{"compound": "tetragonal AuCuSi2Sr", "space_group": "I-4m2, No. 119", "method": "rMS-RPBEl", "density of states N(E) averaged over approximately EF ± 0.4 eV [states/eV per atom]": 0.314}
{"compound": "tetragonal BCRhY", "space_group": "P4/nmm, No. 129", "method": "HSE06", "density of states N(E) averaged over approximately EF ± 0.4 eV [states/eV per atom]": 0.334}
{"compound": "Hf2S3TaTe3", "system": "bismuth-on-tellurium substitution (site 2 of 3) in a sheet, 1 in 9", "method": "r2SCAN", "density of states N(E) averaged over approximately EF ± 0.4 eV [states/eV per atom]": 0.383}
{"compound": "orthorhombic Cl2F2Tc", "space_group": "Cmmm, No. 65", "method": "rVV10", "density of states N(E) averaged over approximately EF ± 0.4 eV [states/eV per atom]": 0.974}